Simulation summary

Within r2SCAN+rVV10, from the optical spectrum, NiTe (space group F-43m, #216) is found to have a free-carrier plasma frequency ωp of 6.71 eV. Within r2SCAN, from the optical spectrum, rocksalt ScSb (space group Fm-3m, #225) is found to have a free-carrier plasma frequency ωp of 2.64 eV.